Calculated properties

Calculations on orthorhombic Ag₇Pt₃ (space group Pmm2) with PET-OMAD-S (machine-learned potential) (remark: without LO-TO splitting) yield a top zone-centre optical mode of 186 cm-1. With PBEsol, we obtain for tetragonal Ir₈Hf (space group I4/mmm) (remark: without LO-TO splitting) a top zone-centre optical mode of 193 cm-1. Calculations on trigonal Mo₂WTaP₄ (space group P3m1) with PET-OMat-S (machine-learned potential) (remark: without LO-TO splitting) yield a top zone-centre optical mode of 447 cm-1. Calculations on monoclinic Sn₂ZrHf₂S₁₀ (space group Cm) with SevenNet-0+D3(BJ) (machine-learned potential) (remark: without LO-TO splitting) yield a top zone-centre optical mode of 324 cm-1.